Simulation summary

UPu2S4 in Pbam
functional: r²SCAN
minimum uranium–sulfur bond distance d<sub>min</sub>: 2.74 angstrom
minimum plutonium–sulfur bond distance d<sub>min</sub>: 2.87 angstrom

PuBiBa<sub>2</sub>O<sub>6</sub> in No. 12
functional: r2SCAN+U
average Bader volume of Ba: 24.2 Å3
average Bader volume of Bi: 16.9 Å3
average Bader volume of Pu: 14.6 Å3
average Bader volume of O: 14.9 Å3

AlZrHf in No. 194
functional: r²SCAN
plasma frequency: 4.03 eV
root-mean-square Fermi velocity: 3.86 ×10⁵ m/s
electrical resistivity times electron MFP: 12.1 ×10⁻¹⁶ Ω m²
lowest plasma frequency ω<sub>p</sub>: 3.50 eV
Drude plasma energy (maximum over directions): 4.92 eV
electrical resistivity times electron mean free path (ρ·λ) for transport along the best axis: 8.75 ×10⁻¹⁶ Ω m²

Ga<sub>3</sub>Ni<sub>2</sub>Ba in No. 63
functional: r²SCAN
real permittivity ε′ at 633 nm: 1.9
imaginary part of the dielectric function at 633 nm: 16

CsCd2F6 in P-31m
functional: r²SCAN
density of electronic states at ε<sub>F</sub>: 0.48 per eV per atom

PaKSe<sub>2</sub>S in No. 123
functional: r2SCAN+rVV10
energy above the hull (EAH): 39 meV atom⁻¹
cohesive energy: 4.87 eV atom⁻¹
mass density: 4.91 g cm⁻³
E<sub>form</sub> (SOC): -1.623 eV atom⁻¹

C<sub>24</sub>H<sub>26</sub>N<sub>8</sub> in No. 2
functional: r2SCAN+rVV10 shifted to the HSE06 gap
optical absorption edge at 1 μm⁻¹ (direct transitions only): 3.85 eV
computed optical absorption onset relative to E<sub>g</sub>: 0.12 eV
optical absorption edge at 10 μm⁻¹ (direct transitions only): 4.43 eV
direct-transition absorption coefficient α(589 nm): 0.00 per μm
photovoltaic efficiency limit of a 0.5 μm film from direct optical transitions: 0.2 %

Ga<sub>9</sub>Mn<sub>2</sub>La<sub>3</sub> in No. 71
functional: r²SCAN
formation energy: -0.56 eV atom⁻¹